Simulation summary

1. ScGeSe [P4/nmm]: r2SCAN shear elastic modulus 49 GPa, elastic modulus 122 GPa
2. Cu11As [P-3m1]: r2SCAN shear elastic modulus 41 GPa, elastic modulus 113 GPa
3. Ni2CuB2 [P-3m1]: r2SCAN shear elastic modulus 65 GPa, elastic modulus 173 GPa
4. LaAl2As3 [Cmc2_1]: r2SCAN shear elastic modulus 20 GPa, elastic modulus 55 GPa
5. MnNiRh2Ga2 [Immm]: r2SCAN shear elastic modulus 65 GPa, elastic modulus 174 GPa
6. Ti11Ta7Sn9C12 [P31m]: r2SCAN shear elastic modulus 100 GPa, elastic modulus 249 GPa
7. Cs3GaNb4W4O24 [P1]: r2SCAN+U shear elastic modulus 48 GPa, elastic modulus 125 GPa
8. ZnTiN2 [Pm]: r2SCAN+rVV10 shear elastic modulus 57 GPa, elastic modulus 152 GPa
9. InWMoO4 [P1]: r2SCAN shear elastic modulus 29 GPa, elastic modulus 72 GPa
10. CsCuMoS4 [I-4]: r2SCAN shear elastic modulus 11 GPa, elastic modulus 28 GPa
11. MoTe2 [P21/m]: r2SCAN+rVV10 shear elastic modulus 18 GPa, elastic modulus 46 GPa
12. InAlP2 [Pmn2_1]: r2SCAN shear elastic modulus 41 GPa, elastic modulus 105 GPa